Computed values

r2SCAN+rVV10 with HSE06 band edges gives monolayer antimonene on Bi(01-12) (remark: this method failed a lab check: a barrier's change between two contacts, against spectra) an electron injection barrier of 0.722 eV and a hole injection barrier of 0.747 eV.

r2SCAN+rVV10 with HSE06 band edges predicts that the NaCl-type NdSb(100)/rhombohedral In6WO12(11-20) contact (remark: this method failed a lab check: a barrier's change between two metals on one substrate; 4f levels left out) has an electron injection barrier of 0.204 eV and a hole injection barrier of 3.52 eV.

r2SCAN+rVV10 with HSE06 band edges gives the cubic ThN(111)/monoclinic Nb2O5(001) contact (remark: this method failed a lab check: a barrier's change between two metals on one substrate) an electron injection barrier of 0.269 eV and a hole injection barrier of 3.84 eV.

r2SCAN+rVV10 with HSE06 band edges predicts that the fcc Cu(100)/orthorhombic AlInN2(100) [wurtzite (11-20)] contact (remark: this method failed a lab check: a barrier's change between two metals on one substrate) has an electron injection barrier of 0.846 eV and a hole injection barrier of 1.67 eV.

r2SCAN+rVV10 with HSE06 band edges predicts that the cubic TaC(100)/tetragonal BiOCl(001) contact (remark: this method failed a lab check: a barrier's change between two metals on one substrate) has an electron injection barrier of -0.444 eV and a hole injection barrier of 3.81 eV.

r2SCAN with HSE06 band edges gives Rh2Ge on AlGaSb2(001) (remark: this method failed a lab check: a barrier's change between two contacts on one III–V crystal; this method failed a lab check: a barrier's change between two nitrides or other such compounds on Si or Ge) an electron injection barrier of 0.622 eV and a hole injection barrier of 0.226 eV.

r2SCAN+rVV10 with HSE06 band edges gives P4/mmm TiAl(001) on P63/mmc TlInS2(0001) (remark: this method failed a lab check: a barrier's change between two metals on one substrate) an electron injection barrier of -0.0854 eV and a hole injection barrier of 0.869 eV.

r2SCAN with HSE06 band edges predicts that the SiGe(100)–PtGe interface has an electron injection barrier of 0.894 eV and a hole injection barrier of 0.140 eV.

r2SCAN with HSE06 band edges gives the Ge(111)–Sr5Ge3 interface an electron injection barrier of 0.694 eV and a hole injection barrier of -0.0413 eV.

r2SCAN+rVV10 with HSE06 band edges predicts that the tetragonal TiAl(110)/orthorhombic PbZrO3(001) contact, fit 2 (remark: this method failed a lab check: a barrier's change between two metals on one substrate) has an electron injection barrier of 0.279 eV and a hole injection barrier of 3.25 eV.

r2SCAN+rVV10 with HSE06 band edges gives monolayer SnS2 on a Bi(01-12) electrode (remark: this method failed a lab check: a barrier's change between two contacts, against spectra) an electron injection barrier of 0.229 eV and a hole injection barrier of 2.23 eV.

r2SCAN+rVV10 with HSE06 band edges predicts that Pt(111) on KCl(001) (rock salt structure) has an electron injection barrier of 3.74 eV.

r2SCAN+rVV10 with HSE06 band edges gives the fcc Au(111)/tetragonal CuAlSe2(103) contact (remark: this method failed a lab check: a barrier's change between two metals on one substrate) an electron injection barrier of 1.40 eV and a hole injection barrier of 0.909 eV.

r2SCAN+rVV10 with HSE06 band edges gives the Ta(110)/Hf-terminated SrHfO3(101) (orthorhombic perovskite structure) interface an electron injection barrier of 1.91 eV.

r2SCAN+rVV10 with HSE06 band edges predicts that the face-centered cubic Ag(100)/tetragonal K2HgO2(001) contact (remark: this method failed a lab check: a barrier's change between two metals on one substrate) has an electron injection barrier of 2.38 eV and a hole injection barrier of 0.911 eV.

r2SCAN+rVV10 with HSE06 band edges gives P21/m MoTe2(001) on P-3m1 PtS2(0001) (remark: this method failed a lab check: a barrier's change between two metals on one substrate) an electron injection barrier of 0.418 eV and a hole injection barrier of 0.781 eV.

r2SCAN+rVV10 with HSE06 band edges predicts that monolayer HfS2 on a PdBi2 electrode (remark: this method failed a lab check: a barrier's change between two contacts, against spectra) has an electron injection barrier of 0.239 eV and a hole injection barrier of 1.81 eV.

r2SCAN+rVV10 with HSE06 band edges predicts that Fm-3m ScSb(100) on I41/a BaMoO4(001) (remark: this method failed a lab check: a barrier's change between two metals on one substrate) has an electron injection barrier of 0.743 eV and a hole injection barrier of 4.78 eV.

r2SCAN+rVV10 with HSE06 band edges predicts that the cubic RuAl(100)/tetragonal BaMoO4(001) contact, fit 3 (remark: this method failed a lab check: a barrier's change between two metals on one substrate) has an electron injection barrier of 1.22 eV and a hole injection barrier of 4.30 eV.

r2SCAN+rVV10 with HSE06 band edges predicts that the cubic TiN(100)/tetragonal AgAlSe2(101) contact (remark: this method failed a lab check: a barrier's change between two metals on one substrate) has an electron injection barrier of 0.681 eV and a hole injection barrier of 1.63 eV.

r2SCAN with HSE06 band edges predicts that the InAs(110)–Sc3Si5 interface (remark: this method failed a lab check: a barrier's change between two contacts on one III–V crystal; this method failed a lab check: a barrier's change between two nitrides or other such compounds on Si or Ge) has an electron injection barrier of -0.409 eV and a hole injection barrier of 0.658 eV.

r2SCAN with HSE06 band edges gives the InAs(100)–C49-TiSi2 interface (remark: this method failed a lab check: a barrier's change between two contacts on one III–V crystal; this method failed a lab check: a barrier's change between two nitrides or other such compounds on Si or Ge) an electron injection barrier of -0.326 eV and a hole injection barrier of 0.575 eV.

r2SCAN+rVV10 with HSE06 band edges gives the fcc Pd(100)/cubic In2O3(100) contact (remark: this method failed a lab check: a barrier's change between two metals on one substrate) an electron injection barrier of 0.124 eV and a hole injection barrier of 2.48 eV.

r2SCAN+rVV10 with HSE06 band edges predicts that the bcc K(110)/spinel MgSc2S4(110) contact (remark: this method failed a lab check: a barrier's change between two metals on one substrate) has an electron injection barrier of 0.0226 eV and a hole injection barrier of 2.59 eV.